According to DFT (r2SCAN), the (11-20) surface of VNbC2 (space group P-6m2) (5.9 Å film) has a net magnetic moment μ of 0.15 μ_B/atom. At the r2SCAN+rVV10 level, N substituting for O (site 2 of 3) in Ta2O5 (tantalum oxide) (space group Cmmm, #65) (20% N doping) shows a total magnetic moment per cell of 0.945 μ_B and a maximum atom-resolved spin moment of 0.514 μ_B. According to SevenNet-l3i5 (machine-learned potential), a neutral C monovacancy (site 1 of 3) in Si2CGe (space group Cm, #8) (relative to the pure elements, supercell of 36 atoms) (remark: doubtful: it relaxed to a cell whose proportions differ from the given one's by over 8%) has a defect formation energy of 0.26 eV. At the DFT (r2SCAN) level, the (11-20) face of WC-type NbN (4.4 Å thin film) shows an E_surf of 3.22 J/m2. At the DFT-PBEsol level, a sheet of WZrS3Te shows a N(E) within ~0.4 eV of E_F of 0.559 states/eV per atom. According to DFT (r2SCAN), the (100) surface of orthorhombic TiNiSi (space group Pnma) (12.2 Å film) (remark: doubtful: it includes the strain energy of another functional's geometry) has an E_surf of 2.85 J/m2. According to DFT-PBEsol, the (11-20) face of AuAlTe2 (gold aluminum telluride) (space group R3m, #160) (8.9 Å thin film) has an E_surf of 0.08 J/m2. Measurements on BaSe (cubic, Fm-3m) find an electron affinity of 0.95 eV (298 K). According to PBEsol+D3, the (110) face of rock-salt BaSe (13.9 Å thin film) has a CBM depth below vacuum of 2.18 eV. At the DFT-PBEsol level, Mg2SnSiN4 (space group Pc, #7) shows a crystal density of 4.266 g/cm^3, a mean distance to the closest neighbouring atom of 1.905 angstrom, an a of 5.242 angstrom, a length of lattice vector b of 6.735 angstrom, a unit-cell edge length c of 5.544 angstrom and a β (conventional cell) of 90.00 °. At the DFT (r2SCAN) level, CaC2-type LuC2 shows a N(E) within ~0.2 eV of E_F of 0.223 states/eV per atom and an average band velocity magnitude at E_F of 10.44 10⁵ m/s. At the DFT-PBE level, the (010) face of MgCoF4 (magnesium cobalt fluoride) (space group Cmmm, #65) (6.6 Å thin film) shows a net magnetic moment μ of 0.50 μ_B/atom. According to DFT-PBE, InGaAlN3 (indium gallium aluminum nitride) (space group P3m1, #156) (remark: doubtful) has a relative permittivity ε_r (electronic contribution, averaged over directions) of 7.087 and an orientationally averaged refractive index in the long-wavelength limit of 2.662. At the revTPSS level, As substituting for Ge (next to 6 Li) in Li2SrHfGe2 (space group P-62m) (1 in 12) (remark: doubtful: it includes the strain energy of another functional's geometry) shows a substitution energy E_sub of -0.91 eV. According to SCAN, the (001) surface of rutile GeO2 (space group P42/mnm) (7.3 Å film) (remark: doubtful: it includes the strain energy of another functional's geometry) has an E_surf of 2.59 J/m2. At the DFT (LDA) level, Cd2Zn2TeSe3 (space group R3m) (remark: doubtful: the cell and its end members may not have kept one structure) shows an alloy formation enthalpy from the R3m parent compounds CdZnSe2 and CdZnTe2 of 3.193 meV per atom. At the DFT (LDA) level, GeSi2 (space group P3m1, #156) shows a calculated E_g (direct) of 0.993 eV.